r²SCAN+rVV10 predicts that Mg4Se3S (R3m) has a density of 3.03 g/cm³, an energy above competing phases of 39 meV/atom and a cohesive energy of 3.80 eV/atom.
DFT-r2SCAN gives Hg3SeS2 (Imm2, #44) a density of 7.59 g/cm³, an energy above competing phases of 25 meV/atom, a cohesive energy of 1.86 eV/atom and a states at Fermi level of 0.00 per eV per atom.
DFT-HSE06 gives Al7BN8 (Cm, #8) a density of 3.31 g/cm³ and an energy above competing phases of 136 meV/atom.
DFT-r2SCAN predicts that Y8ZrN6 (R-3, #148) has a density of 5.48 g/cm³, an energy above competing phases of 59 meV/atom, a cohesive energy of 6.01 eV/atom and a states at Fermi level of 0.32 per eV per atom.
r²SCAN+rVV10 gives HfMoTc (Cmcm, #63) a density of 11.96 g/cm³, an energy above competing phases of 100 meV/atom, a cohesive energy of 6.72 eV/atom and a states at Fermi level of 0.86 per eV per atom.
r²SCAN+rVV10 gives Pd7InGa2 (I4/mmm, #139) a density of 10.40 g/cm³, an energy above competing phases of 74 meV/atom, a cohesive energy of 4.51 eV/atom and a states at Fermi level of 0.22 per eV per atom.
DFT-r2SCAN predicts that NaSmS2 (R-3m, #166) has a density of 4.16 g/cm³ and an energy above competing phases of -112 meV/atom.
r²SCAN+rVV10 predicts that AuAlSe2 (I-42d, #122) has a density of 6.63 g/cm³, an energy above competing phases of 114 meV/atom and a cohesive energy of 3.77 eV/atom.
r²SCAN+rVV10 gives K4Au6S5 (P-62c) a density of 6.42 g/cm³, an energy above competing phases of -13 meV/atom and a cohesive energy of 3.50 eV/atom.
DFT-r2SCAN predicts that TaGa (Cmmm, #65) has a density of 12.73 g/cm³, a cohesive energy of 5.57 eV/atom and a states at Fermi level of 0.38 per eV per atom.
DFT-r2SCAN predicts that NiGaSn (F-43m, #216) has a density of 7.93 g/cm³, an energy above competing phases of 43 meV/atom and a states at Fermi level of 0.31 per eV per atom.
DFT-r2SCAN predicts that spinel Lu2MnSe4 has a density of 6.45 g/cm³, an energy above competing phases of 1 meV/atom and a cohesive energy of 4.91 eV/atom.
DFT-r2SCAN gives NaCaTiTaO6 (Pc) a density of 5.64 g/cm³, an energy above competing phases of 12 meV/atom and a cohesive energy of 6.45 eV/atom.
DFT-PBEsol gives Zr3Co3Tl (Cmcm) a density of 9.38 g/cm³ and a states at Fermi level of 0.72 per eV per atom.
DFT-r2SCAN gives TlV5Se8 (Cm, #8) a density of 6.08 g/cm³, an energy above competing phases of 4 meV/atom and a cohesive energy of 4.21 eV/atom.
r²SCAN+U predicts that Rb2W2O7 (P21/c, #14) has a density of 6.34 g/cm³ and an energy above competing phases of -21 meV/atom.
r²SCAN+rVV10 gives CdInAsS (R3m, #160) a density of 5.20 g/cm³, an energy above competing phases of 20 meV/atom and a cohesive energy of 3.08 eV/atom.
r²SCAN+rVV10 predicts that Sr2Si5N8 (Cc) has a density of 3.82 g/cm³, an energy above competing phases of 13 meV/atom and a cohesive energy of 5.87 eV/atom.
DFT-r2SCAN gives Ca2Pd2Ge (Fdd2, #43) a density of 5.68 g/cm³, an energy above competing phases of -17 meV/atom, a cohesive energy of 4.07 eV/atom and a states at Fermi level of 0.22 per eV per atom.
Experiment gives CaNb2O6 (orthorhombic, Pbcn) a density of 4.78 g/cm³ (single crystal, X-ray density, X-ray diffraction). DFT-r2SCAN gives CaNb2O6 (P21/c, #14) a density of 4.78 g/cm³, an energy above competing phases of -31 meV/atom and a cohesive energy of 6.68 eV/atom.
DFT-r2SCAN predicts that Zr2Co2Pb (Cmmm, #65) has a density of 9.21 g/cm³, an energy above competing phases of 36 meV/atom, a cohesive energy of 4.97 eV/atom and a states at Fermi level of 0.65 per eV per atom.
DFT-r2SCAN gives AcMg4Tl2 (P42/mnm) a density of 6.57 g/cm³, an energy above competing phases of 12 meV/atom, a cohesive energy of 2.33 eV/atom and a states at Fermi level of 0.51 per eV per atom.
DFT-r2SCAN predicts that Tc4Al11 (P-1, #2) has a density of 5.10 g/cm³, an energy above competing phases of -48 meV/atom, a cohesive energy of 4.81 eV/atom and a states at Fermi level of 0.33 per eV per atom.
DFT-r2SCAN gives HfTiPd6 (P63/mmc) a density of 11.74 g/cm³, an energy above competing phases of 12 meV/atom, a cohesive energy of 5.21 eV/atom and a states at Fermi level of 0.21 per eV per atom.
DFT-r2SCAN gives Hf8GeSi7 (P-1) a density of 10.32 g/cm³, an energy above competing phases of 4 meV/atom, a cohesive energy of 6.30 eV/atom and a states at Fermi level of 0.19 per eV per atom.
DFT-r2SCAN predicts that ScTaC (R-3m, #166) has a density of 8.63 g/cm³, an energy above competing phases of -15 meV/atom and a states at Fermi level of 0.37 per eV per atom.
DFT-r2SCAN predicts that AgCd2AlS4 (I-4, #82) has a density of 4.36 g/cm³, an energy above competing phases of 10 meV/atom and a cohesive energy of 3.40 eV/atom.
DFT-r2SCAN gives CaBe2Ge2-type SrPd2Sb2 a density of 7.69 g/cm³, an energy above competing phases of -26 meV/atom, a cohesive energy of 3.83 eV/atom and a states at Fermi level of 0.42 per eV per atom.
DFT-r2SCAN predicts that Gd6NiTe2 (P-62m) has a density of 8.44 g/cm³, an energy above competing phases of -2 meV/atom, a cohesive energy of 4.50 eV/atom and a states at Fermi level of 0.67 per eV per atom.
Experiment gives Er3Ga5O12 (Ia-3d) a density of 7.49 g/cm³ (garnet). HSE06+D3 predicts that Er3Ga5O12 (Ia-3d, #230) has a density of 7.77 g/cm³ and an energy above competing phases of -35 meV/atom.
r²SCAN+rVV10 predicts that Pt2Ge3 (Pnma) has a density of 11.62 g/cm³, an energy above competing phases of -21 meV/atom, a cohesive energy of 5.29 eV/atom and a states at Fermi level of 0.20 per eV per atom.
r²SCAN+rVV10 predicts that Ba3Sb2S7 (C2/c, #15) has a density of 4.21 g/cm³, an energy above competing phases of -18 meV/atom and a cohesive energy of 4.28 eV/atom.